Simulation summary

cubic ReSTe (No. 216) by GGA-PBE (remark: doubtful: the gap is so narrow that the bands may be crossed or inverted) → calculated bandgap energy 0.09 eV